Simulation summary

| formula | symmetry | system | method | remark | result |
|---|---|---|---|---|---|
| RhSi | Pnma | Sn on Rh's site | PBEsol on r2SCAN geometries | not checked against measurements | heat of solution of tin (references: bulk Sn and bulk Rh) 3.47 eV |
| orthorhombic IrSi | No. 62 | Al replacing Ir (AlIr), chemical potentials bounded by the elemental phases or spontaneous vacancy formation, competing compounds not considered | PBEsol on r2SCAN geometries | not checked against measurements | defect formation energy of dissolved Al, Ir-rich chemical potentials, bulk Al reference 0.55 eV; defect formation energy of dissolved Al, Si-rich chemical potentials, bulk Al reference -0.90 eV |
| cubic ZrN | No. 225 | Re replacing Zr (ReZr), chemical potentials bounded by the elemental phases or spontaneous vacancy formation, competing compounds not considered | optB86b-vdW on r2SCAN geometries | not checked against measurements | defect formation energy of dissolved Re, Zr-rich chemical potentials, bulk Re reference 4.52 eV; defect formation energy of dissolved Re, N-rich chemical potentials, bulk Re reference 1.70 eV |
| orthorhombic TiSi2 | No. 63 | Mg replacing Ti (MgTi), chemical potentials bounded by the elemental phases or spontaneous vacancy formation, competing compounds not considered | PBEsol on r2SCAN geometries | not checked against measurements | defect formation energy of dissolved Mg, Ti-rich chemical potentials, bulk Mg reference 3.04 eV; defect formation energy of dissolved Mg, Si-rich chemical potentials, bulk Mg reference 1.03 eV |
| amorphous phase of La2Si2O7 | - | one Ar atom, energetically preferred site in one glass model, centered 2.51 Å from the nearest atom of the unperturbed network, closest approach Ar–O at 2.65 Å | r2SCAN+rVV10 | not checked against measurements; a learned potential made the glass | binding energy of the dissolved species in the host (free gas as zero, negative if bound) 0.64 eV; ΔZPE of dissolution 0.03 eV |
| tetragonal WSi2 | No. 139 | Bi replacing W (BiW) | optB86b-vdW on r2SCAN geometries | not checked against measurements; may not be converged with the cell's size | heat of solution of bismuth (references: bulk Bi and bulk W) 7.43 eV |
| hexagonal MoP | No. 187 | interstitial Li (Li_i) | RPBE on r2SCAN geometries | not checked against measurements | solution energy of Li relative to bulk Li 1.88 eV |
| tetragonal Al3Ru2 | No. 139 | Pt replacing Ru (PtRu), chemical potentials bounded by the elemental phases or spontaneous vacancy formation, competing compounds not considered | DFT (r2SCAN) | not checked against measurements | defect formation energy of dissolved Pt, Ru-rich chemical potentials, bulk Pt reference -0.92 eV; defect formation energy of dissolved Pt, Al-rich chemical potentials, bulk Pt reference -2.83 eV |
| orthorhombic Mo2C | No. 60 | interstitial Fe (Fe_i) | DFT (r2SCAN) | not checked against measurements | solution energy of Fe relative to bulk Fe 4.00 eV |
| hexagonal Os | No. 194 | substitutional Cr (CrOs) | RPBE on r2SCAN geometries | not checked against measurements | solution energy of Cr relative to bulk Cr -0.21 eV |
| cubic Ta | No. 229 | substitutional Hf (HfTa) | PBEsol on r2SCAN geometries | not checked against measurements | solution energy of Hf relative to bulk Hf 0.41 eV |
| cubic HfN | No. 225 | interstitial C (C_i), energetically preferred site, relative to C in diamond | r2SCAN+rVV10 on rescaled r2SCAN geometries | not checked against measurements | solution energy E_sol excluding zero-point energy 4.10 eV |
| hexagonal Ti3SiC2 | No. 194 | Pd replacing Si (PdSi) | optB86b-vdW on r2SCAN geometries | not checked against measurements | heat of solution of palladium (references: bulk Pd and bulk Si) 0.63 eV |
| an extra Rh atom in amorphous Al3O3N | - | charge -1, Fermi level at mid-gap, mean over cells' lowest sites | r2SCAN+rVV10 on r2SCAN geometries | not checked against measurements; a learned potential made the glass | solution energy relative to bulk Rh 3.53 eV; E_sol vs. isolated Rh atom -2.25 eV |
| trigonal V2N | No. 162 | interstitial Si (Si_i) | DFT (r2SCAN) | not checked against measurements | solution energy of Si relative to bulk Si 4.10 eV |
| Sb atom dissolved interstitially in amorphous SiBCN with 8% H content | - | q = +2, midgap Fermi level, mean over the most stable site in each supercell | r2SCAN+rVV10 on r2SCAN geometries | not checked against measurements; the glass is a bond-switching model; the guest binds to a flaw of the glass in some cells; charge or spin leaves the guest in some cells; the glass settled further in some cells | solution energy relative to bulk Sb 2.53 eV; E_sol vs. isolated Sb atom -0.26 eV |
| Sn atom dissolved interstitially in amorphous Ta40W35Si25 | - | seeded in the largest open-volume sites and relaxed, site-averaged | RPBE on r2SCAN geometries | not checked against measurements; a learned potential made the glass; an estimate, as the glass settled further at some sites | solution energy relative to bulk Sn 1.93 eV |
| Re | P63/mmc | Sc on Re's site | PBEsol on r2SCAN geometries | not checked against measurements | solution energy of Sc relative to bulk Sc 1.20 eV |
| tetragonal W2N | No. 141 | Ni replacing N (NiN) | DFT (r2SCAN) | not checked against measurements; the host's order may not be its lowest; the ideal crystal is unstable in this method | defect formation energy of dissolved Ni, chemical potentials set by bulk Ni and N2 4.01 eV |
| HfB2 | P6/mmm | interstitial Ag | DFT (r2SCAN) | not checked against measurements; may not be converged with the cell's size; it pushes an atom of B off its site | solution energy of Ag relative to bulk Ag 10.81 eV |
| Nb2N | P-31m | Pt on Nb's site | optB86b-vdW on r2SCAN geometries | not checked against measurements | heat of solution of platinum (references: bulk Pt and bulk Nb) 2.39 eV |
| hexagonal TaN | No. 189 | boron trapped by the tantalum vacancy, the lowest of the inequivalent Ta sites, B coordinated by 2 N, vacancy formation included, B supplied by B2H6 releasing H2, removed Ta to the pure element | RPBE on rescaled r2SCAN geometries | not checked against measurements | solution energy E_sol excluding zero-point energy 3.85 eV; dissolution energy with r2SCAN zero-point correction 3.53 eV |
| TiAlN2 | I41/amd | S trapped at a vacancy of Ti, S next to 2 N, one Al atom moved from its own site to a site of Ti, including the vacancy's formation, S taken from H2S with release of H2, removed Ti referred to the pure element | RPBE on rescaled r2SCAN geometries | not checked against measurements | solution energy E_sol excluding zero-point energy 6.91 eV; dissolution energy with r2SCAN zero-point correction 6.86 eV |
| an extra Mo atom in amorphous ZrO2 | - | charge +4, Fermi level at mid-gap, mean over cells' lowest sites | r2SCAN+rVV10 on r2SCAN geometries | not checked against measurements; a learned potential made the glass | solution energy relative to bulk Mo -0.82 eV; E_sol vs. isolated Mo atom -6.81 eV |